First-principles data

Crystal & Space group & Functional & Result & observed \\
\hline
tetragonal Mg$_2$Zn & I4/mcm & r2SCAN & electrons per atom (filled shells, Zn 3d) 10; band centre from the Fermi level (filled shells, Zn 3d) -7.75 eV & - \\
monoclinic HfRhZn$_{11}$ & C2/m & r2SCAN & resistivity times mean free path along worst axis 17.7 ×10⁻¹⁶ Ω m² & - \\
orthorhombic Al$_8$Mg$_3$Sr$_3$ & Immm & r2SCAN & interband ε2 (0.5 eV) 51; interband ε2 (0.75 eV) 28; interband ε2 (1 eV) 21; interband ε2 (1.25 eV) 37; interband ε2 (1.5 eV) 32; interband ε2 (2 eV) 30 & - \\
tetragonal GaMn$_2$Ti$_5$ & I4/mmm & r2SCAN & site moments (Mn) -0.79 μB; site moments (Ga) -0.06 μB & - \\
Ba10N5IBr4 & R-3m & r²SCAN+rVV10 & volume 29.3 Å³ per atom & - \\
monoclinic Cs$_2$EuO$_7$P$_2$ & C2/c & r²SCAN shifted to the HSE06 gap & refractive index at 589 nm (perpendicular to the ab plane) 1.64; refractive index at 589 nm (along a) 1.66; refractive index at 589 nm (along b) 1.66 & - \\
Ca5AgGa4 & P4/mmm & r2SCAN & electrons per atom (filled shells, Ag 4d) 9.9; band centre from the Fermi level (filled shells, Ag 4d) -4.88 eV; electrons per atom (filled shells, Ga 4s) 1.6; band centre from the Fermi level (filled shells, Ga 4s) -5.86 eV; electrons per atom (filled shells, Ga 4p) 2.7; band centre from the Fermi level (filled shells, Ga 4p) -1.47 eV & - \\
Y4ScAg3 & Pmmm & r2SCAN & mean Bader basin volume (Y) 19.0 Å³; mean Bader basin volume (Sc) 23.4 Å³; mean Bader basin volume (Ag) 33.3 Å³ & - \\
Fe2CoPdPt4 & P4mm & r2SCAN & quadrupole coupling size (Pd) 8.10 MHz; highest NQR line (Pd) 2.43 MHz & - \\
Ti3Te2 & I4/mmm & r²SCAN+rVV10 & permittivity at 633 nm (ε1) 7.2; permittivity at 633 nm (ε2) 18 & - \\
monoclinic AsSc$_6$Se$_2$Te$_3$ & C2/m & r2SCAN & states at the Fermi level per eV per atom of its element (Sc 3d) 0.87; states at the Fermi level per eV per atom of its element (As 4s) 0.004; states at the Fermi level per eV per atom of its element (As 4p) 0.031; states at the Fermi level per eV per atom of its element (Te 5s) 0.004; states at the Fermi level per eV per atom of its element (Te 5p) 0.065; states at the Fermi level per eV per atom of its element (Se 4p) 0.033 & - \\
monoclinic ordered MgTe$_{0.5}$Se$_{0.5}$ & Cm & r²SCAN+rVV10 & electron effective mass 0.22 electron masses & - \\
tetragonal AgCr$_2$O$_8$Sc & I-4m2 & r2SCAN & bulk over shear modulus 3.50; longitudinal sound speed 5.97 km/s; transverse sound speed 2.71 km/s; mean sound speed 3.06 km/s; Debye temperature 394 K; minimum lattice thermal conductivity 1.2 W/(m K) & - \\
orthorhombic CdMgTlZr & Pmmm & r2SCAN & electrons per atom (filled shells, Zr 4d) 3.5; band centre from the Fermi level (filled shells, Zr 4d) -1.47 eV; electrons per atom (filled shells, Cd 4d) 9.9; band centre from the Fermi level (filled shells, Cd 4d) -9.05 eV; electrons per atom (filled shells, Tl 6s) 1.5; band centre from the Fermi level (filled shells, Tl 6s) -7.15 eV & - \\
tetragonal InRhZr$_2$ & P4/mmm & r2SCAN & reflectance (450 nm) 49 %; reflectance (550 nm) 48 %; reflectance (633 nm) 52 %; reflectance (650 nm) 52 % & - \\
monoclinic Cu$_2$Mn$_3$O$_8$ & C2 & r²SCAN+U & energy above hull 32 meV/atom; density 5.29 g/cm³ & Cu2Mn3O8 (monoclinic, C2/m): density 5.23 g/cm³ (single crystal, directly measured density, not X-ray) \\